Computed values

Task: estimate the r²SCAN result for Eu2H2O (P-3m1).
Answer: largest atomic moment 6.53 μB, magnetisation 2.22 T, size of the spin polarisation at Fermi level 100 % and lead of parallel spins over the best other order 32.8 meV per magnetic atom

Task: estimate the r²SCAN result for Na₃SrMo₄O₁₂ (Im-3m, #229).
Answer: largest atomic moment 0.10 μB, magnetisation 0.04 T and size of the spin polarisation at Fermi level 1 %